Task: estimate the HISS result for Pd incorporated on the Hf sublattice in baddeleyite-type HfO2 (total magnetic moment 1 μB for q = -1 and 0 μB for q = -2, metastable configuration at q = -2) (remark: a lower electronic state was found).
Answer: ΔQ (-1/-2) 2.44 amu^½ Å and ΔR_max between charge states -1 and -2 0.25 Å

Task: estimate the HSE06//r²SCAN+rVV10 result for a reorganized amorphous Al2O3 surface with OH termination after HCl adsorption to a coverage of 7.2 nm⁻² (1.11 nm² surface cell) (remark: a rebuilt layer, which a real surface needn't reach; one patch of a glass that a learned potential made).
Answer: change in vacuum level on surface modification, aligned to the potential in the slab interior 1.85 eV

Task: estimate the r²SCAN + Boltzmann transport with a constant mean free path result for the K-Bi compound KBi2 in Fd-3m, No. 227 (r²SCAN geometry) (remark: this method missed its lab check; without dispersion, so weakly bound layers or chains may lie too far apart; the bands' parts of the mean Hall coefficient nearly cancel, so unequal scattering could change even its sign).
Answer: nH(295 K) from the magnitude of the mean Hall coefficient 10.3 ×10²² cm⁻³ and Hall mobility per nm of mean free path at 295 K 0.420 cm2/V·s

Task: estimate the ωB97M-V with measured sublimation enthalpies and rev-vdW-DF2's formation energy of the solid result for the reaction Ni(acac)2(g) + 2 SiH4(g) → NiSi2(s) + 2 CH3C(O)CHCCH2(g) + 3 H2(g) + 2 H2O(g) (acac: acetylacetonate) (remark: this method missed its lab check).
Answer: change in enthalpy on reaction, ΔH, at 298 K 1.56 eV

Task: estimate the r²SCAN+rVV10 result for the etch step H2O2(g) → H2O (near the surface, with no covalent bond to it) + O (on the site's own Si and its neighbour Si), with the surface's Si-Si parted (the first reaction of H2O2 near the Si-H end group's bond of (*Si)2(*SiH)SiH) on Si(100)-(2×1), with one H on each dimer atom (1.18 nm² cell) (remark: this method missed its lab check on barriers; another bond may react more easily).
Answer: intrinsic activation energy (relative to the adsorbed reactant) 0.83 eV, transition-state energy vs. reactants at infinite separation 0.53 eV, reverse activation energy 5.93 eV and overall activation energy, taken as the largest climb from any state to a later one 0.83 eV

Q: What does B3LYP-D4/C-PCM give for the fourth transition state in the aqueous cleavage of the Ge-O bond of GeF3-OSiH3 (a cluster model of SiGe's oxide) by HF with H3O⁺ (3 further explicit waters, etchant at 1 mol/L, its parts already together, associative path; at this point: Ge-O breaks) (remark: the vibrations don't confirm a saddle)?
A: The Ge–O distance to the leaving group is 3.182 Å and the imaginary frequency magnitude is 28 cm^-1.

Q: What does PBE0-D3(BJ) give for the gas-phase reaction Al(CH3CH(CH2)CH3)2(Me-amd) → Al(CH3CH(CH2)CH3)(Me-amd)(CH3) + CH3CHCH2 (Me-amd: N,N'-dimethylacetamidinate) (remark: the same calculation in ωB97M-V missed its lab check on main-group barriers)?
A: The activation enthalpy ΔH‡ at 298 K, one step is 215.6 kJ/mol and the activation entropy ΔS‡ at 298 K, 1 bar, one step is -8 J/(mol K).

Q: What does r²SCAN ΔSCF on r²SCAN+rVV10 geometries give for a surface Mo atom (bonded to 10 Mo, and to 2 C and Ru of the adsorbate; 0.1 Å above the adsorbate-free surface's top heavy atom; one of 2 alike) beside intact adsorbed Ru(EtCp)2 on pristine Mo(110) (adsorbate coverage of 0.89 per nm²) (remark: its lab check passed, but had no case like this; partly dissociated, with a bond stretched by over 18%)?
A: The Mo 3d5/2 core-level binding energy (CLBE, Fermi-level reference, aligned to one measured peak) is 227.88 eV, the Mo 3d5/2 core-level shift with respect to the substrate line is -0.02 eV, the initial-state Mo 3d5/2 chemical shift referenced to the substrate signal is -0.02 eV and the ΔBE_final(Mo 3d5/2) vs. substrate peak is 0.00 eV.

Q: What does PBE0-D3(BJ)//ωB97X-D3(BJ) give for cleavage of the GaCl(OH)–Cl bond in gas-phase GaCl2(OH) (remark: not checked against measurements)?
A: The energy required to break the bond at T = 0 K is 4.13 eV.

Q: What does r2SCAN give for substitutional tungsten on an tantalum site in a-Ta4N (mean of the per-site values) (remark: not checked against measurements; a learned potential made the glass; sites were chosen for an easy hop of the host's atom)?
A: The migration barrier into a neighboring Ta vacancy is 1.28 eV.

Task: estimate the HSE06 result for a vacancy of Si in 3C-SiC in F-43m (3C polytype, charge -1, spin 3/2, about Td symmetry, nucleus: Si with 4 C at 1.88 to 1.89 Å, 3.58 Å from the atom with the most spin, mean of 6 alike).
Answer: Voronoi spin population of the atom 0.000 electrons

Task: estimate the transition-state theory on optB88-vdW//r²SCAN+rVV10 result for the reaction HfCp2Me2 → HfC12H16* (in which its Hf-C bond parts; HfCp2Me2 = bis(cyclopentadienyl)dimethylhafnium) on amorphous MoO3 surface bearing 4.1 OH groups per square nanometer, a model of the native oxide on Mo metal (10 Pa gas pressure, 1.46 nm² cell) (remark: r2SCAN+rVV10 missed its lab check on sticking probabilities; a spin crossing wasn't calculated; an upper limit; no saddle was found; one patch of a glass that a learned potential made).
Answer: log10 γ (γ = reaction probability per collision) at 250 °C 0.0

Q: What does ωB97M-V//ωB97X-D3(BJ) give for gaseous AsH2(NHMe) (name: (methylamino)arsine)?
A: The N 2p component of the MO emptied upon vertical ionization is 73 %, the H 1s component of the MO emptied upon vertical ionization is 18 % and the root-mean-square orbital radius r_rms of the electron removed by vertical ionization is 1.5 Å.

Task: estimate the r2SCAN result for C incorporated on the B sublattice in zincblende BN (uncharged, spin magnetic moment 1 μB).
Answer: C-N bond length (3 nearest N atoms) 1.46 Å, C–N stretching force constant for the 3 nearest N neighbors 16.7 eV/Å², 4th shortest C–N interatomic distance 2.05 Å and bond-stretching force constant k between C and its 4th closest N atom 6.1 eV/Å²

Q: What does r²SCAN + Boltzmann transport with a constant relaxation time give for the Lu-Cu-Al compound LuCu4Al8 in I4/mmm, No. 139 (r²SCAN geometry) (remark: this method missed its lab check on Hall coefficients for a constant mean free path; a component's sign depends on the scattering that is assumed)?
A: The low-field Hall coefficient R0 for H ∥ a at T = 295 K is 4.64 ×10⁻¹⁰ m³/C, the RH (ordinary, B → 0, B ∥ c, T = 295 K, negative if electron-like) is 2.60 ×10⁻¹⁰ m³/C and the ordinary Hall effect (OHE) coefficient averaged over orientations at 295 K (weak field, negative for electrons) is 3.96 ×10⁻¹⁰ m³/C.

Q: What does HSE06 on r²SCAN geometries give for an O atom (bonded to 2 In and 1 Ga; 3.12 Å from the defect) at interstitial H (charge -1; as a hydroxyl; nearest metals Ga at 2.3 Å, Ga at 2.8 Å, In at 2.9 Å, Zn at 2.9 Å and In at 3.3 Å) in amorphous multicomponent oxide with In, Ga and Zn cations in a mole ratio of 2:2:1 (remark: such values missed their lab check; a learned potential made the glass; metals trap two of the electrons, and in HSE06 such forms are almost never as stable as charge +1; includes a lasting rearrangement of the glass)?
A: The C_Q(¹⁷O) is 4.26 MHz.